Computed values

NaB2AsO6 (space group R-3, no. 148), ion: Na, by: vacancy, directions: 1; a learned potential (on structures that it relaxed and DFT didn't); Na vacancy migration barrier along the lowest-energy path (machine-learning potential): 2.20 eV